{"formula": "CdCsSe3Y", "sg": "Cmcm", "case": "electrons as charge carriers", "xc": "HSE06 with spin–orbit coupling", "Seebeck coefficient at 300 K (doping 1e+18 per cm³) [μV/K]": -471, "Seebeck coefficient at 300 K (doping 1e+19 per cm³) [μV/K]": -278, "Seebeck coefficient at 300 K (doping 1e+20 per cm³) [μV/K]": -112, "Seebeck coefficient at 300 K (doping 1e+21 per cm³) [μV/K]": -47}
{"formula": "Sn3S4", "sg": "C2/m", "case": "electrons", "xc": "r2SCAN with spin–orbit coupling", "remark": "The undoped crystal's own electrons and holes change the coefficient by 10 μV/K or more up to 10¹⁸ per cm³ at 600 K and up to 10¹⁹ at 900 K, and the second set's often at heavier doping and lower temperature too. Those values hang on the gap, and on giving electrons and holes the same relaxation time. r2SCAN usually makes a gap too narrow. HSE06 gives these bands a gap of 0.73 eV", "Seebeck coefficient at 300 K (doping 1e+18 per cm³) [μV/K]": -351, "Seebeck coefficient at 300 K (doping 1e+19 per cm³) [μV/K]": -163, "Seebeck coefficient at 300 K (doping 1e+20 per cm³) [μV/K]": -61, "Seebeck coefficient at 300 K (doping 1e+21 per cm³) [μV/K]": -53}
{"formula": "FeGeS", "sg": "P21/c", "case": "p-type carriers", "xc": "r2SCAN with spin–orbit coupling", "remark": "The undoped crystal's own electrons and holes change the coefficient by 10 μV/K or more up to 10¹⁹ per cm³ at 600 K and up to 10²⁰ at 900 K, and the second set's often at heavier doping and lower temperature too. Those values, of which some even have their sign reversed, hang on the gap, and on giving electrons and holes the same relaxation time. r2SCAN usually makes a gap too narrow", "Seebeck coefficient at 300 K (doping 1e+18 per cm³) [μV/K]": 754, "Seebeck coefficient at 300 K (doping 1e+19 per cm³) [μV/K]": 556, "Seebeck coefficient at 300 K (doping 1e+20 per cm³) [μV/K]": 359, "Seebeck coefficient at 300 K (doping 1e+21 per cm³) [μV/K]": 172}
{"formula": "Ge3Mg2O8", "sg": "C2/m", "case": "p-type carriers", "xc": "r2SCAN with spin–orbit coupling", "Seebeck coefficient at 300 K (doping 1e+18 per cm³) [μV/K]": 787, "Seebeck coefficient at 300 K (doping 1e+19 per cm³) [μV/K]": 589, "Seebeck coefficient at 300 K (doping 1e+20 per cm³) [μV/K]": 391, "Seebeck coefficient at 300 K (doping 1e+21 per cm³) [μV/K]": 198}
{"formula": "Bi7O18Ta3", "sg": "P1", "case": "p-type carriers", "xc": "r2SCAN with spin–orbit coupling", "remark": "The holes are so heavy that they may hop rather than move in bands, which the calculation assumes", "Seebeck coefficient at 300 K (doping 1e+18 per cm³) [μV/K]": 666, "Seebeck coefficient at 300 K (doping 1e+19 per cm³) [μV/K]": 467, "Seebeck coefficient at 300 K (doping 1e+20 per cm³) [μV/K]": 266, "Seebeck coefficient at 300 K (doping 1e+21 per cm³) [μV/K]": 52}
{"formula": "MgP2", "sg": "P43212", "case": "p-type carriers", "xc": "HSE06 with spin–orbit coupling", "Seebeck coefficient at 300 K (doping 1e+18 per cm³) [μV/K]": 645, "Seebeck coefficient at 300 K (doping 1e+19 per cm³) [μV/K]": 448, "Seebeck coefficient at 300 K (doping 1e+20 per cm³) [μV/K]": 257, "Seebeck coefficient at 300 K (doping 1e+21 per cm³) [μV/K]": 97}
{"formula": "Mg4Te3S", "sg": "Pmn21", "case": "electrons", "xc": "HSE06 with spin–orbit coupling", "Seebeck coefficient at 300 K (doping 1e+18 per cm³) [μV/K]": -294, "Seebeck coefficient at 300 K (doping 1e+19 per cm³) [μV/K]": -120, "Seebeck coefficient at 300 K (doping 1e+20 per cm³) [μV/K]": -30}
{"formula": "BaGe3O9Sn", "sg": "P-6c2", "case": "p-type carriers", "xc": "HSE06 with spin–orbit coupling", "Seebeck coefficient at 300 K (doping 1e+18 per cm³) [μV/K]": 725, "Seebeck coefficient at 300 K (doping 1e+19 per cm³) [μV/K]": 526, "Seebeck coefficient at 300 K (doping 1e+20 per cm³) [μV/K]": 328, "Seebeck coefficient at 300 K (doping 1e+21 per cm³) [μV/K]": 133}
{"formula": "O4PTl", "sg": "Cmcm", "case": "electrons as charge carriers", "xc": "HSE06 with spin–orbit coupling", "Seebeck coefficient at 300 K (doping 1e+18 per cm³) [μV/K]": -355, "Seebeck coefficient at 300 K (doping 1e+19 per cm³) [μV/K]": -170, "Seebeck coefficient at 300 K (doping 1e+20 per cm³) [μV/K]": -49}
{"formula": "Ga4Sb3As", "sg": "I-42m", "case": "electrons", "xc": "HSE06 with spin–orbit coupling", "Seebeck coefficient at 300 K (doping 1e+18 per cm³) [μV/K]": -291, "Seebeck coefficient at 300 K (doping 1e+19 per cm³) [μV/K]": -139, "Seebeck coefficient at 300 K (doping 1e+20 per cm³) [μV/K]": -53}
{"formula": "S4Y2Zn", "sg": "Pnma", "case": "p-type carriers", "xc": "r2SCAN with spin–orbit coupling", "Seebeck coefficient at 300 K (doping 1e+18 per cm³) [μV/K]": 504, "Seebeck coefficient at 300 K (doping 1e+19 per cm³) [μV/K]": 312, "Seebeck coefficient at 300 K (doping 1e+20 per cm³) [μV/K]": 154, "Seebeck coefficient at 300 K (doping 1e+21 per cm³) [μV/K]": 45}
{"formula": "Ag2GeTe3", "sg": "Cmc21", "case": "electrons as charge carriers", "xc": "r2SCAN with spin–orbit coupling", "remark": "The undoped crystal's own electrons and holes change the coefficient by 10 μV/K or more up to 10¹⁹ per cm³ at 600 K and up to 10²⁰ at 900 K, and the second set's often at heavier doping and lower temperature too. Those values hang on the gap, and on giving electrons and holes the same relaxation time. r2SCAN usually makes a gap too narrow. HSE06 gives these bands a gap of 0.44 eV", "Seebeck coefficient at 300 K (doping 1e+18 per cm³) [μV/K]": -194, "Seebeck coefficient at 300 K (doping 1e+19 per cm³) [μV/K]": -143, "Seebeck coefficient at 300 K (doping 1e+20 per cm³) [μV/K]": -118, "Seebeck coefficient at 300 K (doping 1e+21 per cm³) [μV/K]": -43}